Computed values

| Compound | Symmetry | Case | Theory | Remark | Result | experiment |
|---|---|---|---|---|---|---|
| AuAg | Fd-3m | - | DFT-r2SCAN | doubtful: it includes the strain energy of another functional's geometry | ΔHf -0.05 eV per atom | Ag0.5Au0.5 (alloy, Fm-3m): formation enthalpy = -0.95 kcal/mol (solid solution) |
| AgZr2 | I4/mmm, no. 139 | - | CHGNet 0.3.0 (machine-learned potential) | doubtful: it relaxed to a cell whose proportions differ from the given one's by over 8% | lowest optical phonon frequency at Γ (imaginary shown as negative) 93.53 cm-1 | - |
| CoFeB2 | Pmn21, no. 31 | - | AM05 | - | magnetic moment 0.28 μB/atom | - |
| AlGaN2 | P3m1, no. 156 | ordered, space group P3m1, 50% unlike pairs | SevenNet-0+D3(BJ) (machine-learned potential) | - | mean atomic volume 10.9 A^3/atom | - |
| CdSn4S2Te3 | I4mm | at 1 GPa | DFT-PBEsol | - | electronic density of states near the Fermi level (within about 0.2 eV) 0.202 states/eV per atom | - |
| TiHf3S8 | P2/m, no. 10 | - | PBE+D3(BJ) | - | mean atomic volume 20.7 A^3/atom | - |
| 1T-nickel ditelluride | P-3m1, no. 164 | - | rev-vdW-DF2 | - | electronic density of states near the Fermi level (within about 0.2 eV) 0.561 states/eV per atom; average vF 5.774 10⁵ m/s | - |
| Co4MoTi | F-43m, no. 216 | - | DFT (LDA) | - | ΔHf -0.20 eV per atom | - |